Simulation summary

| Crystal | Space group | System | Theory | Remark | Volume [Å³/atom] |
|---|---|---|---|---|---|
| In2STe2 | Imm2, No. 44 | - | PET-OMat-S (machine-learned potential) | - | 35.1 |
| LaFeGa5 | P4/mmm, No. 123 | - | DFT-LDA | not the ground state; doubtful | 17.7 |
| Ba2BeAs2 | Cmc21, No. 36 | - | r2SCAN+SOC | - | 30.8 |
| Ga3Al2AsSb4 | Imm2, No. 44 | -0.75% strain applied along the [010] axis | DFT (r2SCAN) | - | 27.7 |